Computed values

| Formula | Symmetry | Functional | Optical dielectric constant (real part, 633 nm) | Imaginary part of the dielectric function at 633 nm |
|---|---|---|---|---|
| tetragonal AuInLaMg₂ | I4mm, #107 | r2SCAN | -8.3 | 15 |
| hexagonal CuOSeSr | P6₃mc, #186 | r2SCAN | -0.17 | 2.7 |
| Ca2Zn3InGa4 | P-4m2 | r2SCAN | -0.79 | 24 |
| tetragonal Rh₃Sn | I4/mmm, #139 | r2SCAN | -6.1 | 38 |